Within r2SCAN+rVV10, CdThTeO₆ (space group P312) is found to have an average electron effective mass of 0.62 m_e.

HgAl₂O(BO₃)₂ (space group R32) was studied in r2SCAN+rVV10, where its average electron effective mass equals 0.78 m_e.

Within r2SCAN+rVV10, PbInF₇ (space group P2₁) is found to have an average electron effective mass of 0.48 m_e.

InSnF₃ (space group R-3) was studied in DFT-r2SCAN, where its average electron effective mass equals 0.95 m_e.